Ag2Ti2VO6(PO4) in P21 / Boltzmann equation in r²SCAN+rVV10 / share of the lattice thermal conductivity that is tunnelling between modes in r2SCAN with dispersion forces at 300 K: 44 % / ratio of the best direction's lattice thermal conductivity to the worst's at 300 K by the Boltzmann equation in r2SCAN: 1.14 / lattice thermal conductivity in its worst direction at 300 K by the Boltzmann equation in r2SCAN: 1.56 W/(m K) / mean width of the phonons, as a share of their frequency, in r2SCAN with dispersion forces at 300 K: 4.7 % / mean lattice thermal conductivity at 300 K by the Boltzmann equation in r2SCAN: 1.64 W/(m K)
Bi2Cs2InNa in Ibam / Boltzmann equation in r²SCAN+rVV10 / share of the lattice thermal conductivity that is tunnelling between modes in r2SCAN with dispersion forces at 300 K: 6.00 % / ratio of the best direction's lattice thermal conductivity to the worst's at 300 K by the Boltzmann equation in r2SCAN: 2.69 / lattice thermal conductivity in its worst direction at 300 K by the Boltzmann equation in r2SCAN: 0.51 W/(m K) / mean width of the phonons, as a share of their frequency, in r2SCAN with dispersion forces at 300 K: 2.0 % / mean lattice thermal conductivity at 300 K by the Boltzmann equation in r2SCAN: 0.94 W/(m K)
Cs3AsTe3 in P21/m / Boltzmann equation in r²SCAN+rVV10 / share of the lattice thermal conductivity that is tunnelling between modes in r2SCAN with dispersion forces at 300 K: 25 % / ratio of the best direction's lattice thermal conductivity to the worst's at 300 K by the Boltzmann equation in r2SCAN: 1.54 / lattice thermal conductivity in its worst direction at 300 K by the Boltzmann equation in r2SCAN: 0.26 W/(m K) / mean width of the phonons, as a share of their frequency, in r2SCAN with dispersion forces at 300 K: 4.4 % / mean lattice thermal conductivity at 300 K by the Boltzmann equation in r2SCAN: 0.33 W/(m K)
Cs2GaInTe4 in Cc / Boltzmann equation in r²SCAN+rVV10 / share of the lattice thermal conductivity that is tunnelling between modes in r2SCAN with dispersion forces at 300 K: 48 % / ratio of the best direction's lattice thermal conductivity to the worst's at 300 K by the Boltzmann equation in r2SCAN: 1.69 / lattice thermal conductivity in its worst direction at 300 K by the Boltzmann equation in r2SCAN: 0.18 W/(m K) / mean width of the phonons, as a share of their frequency, in r2SCAN with dispersion forces at 300 K: 6.0 % / mean lattice thermal conductivity at 300 K by the Boltzmann equation in r2SCAN: 0.26 W/(m K)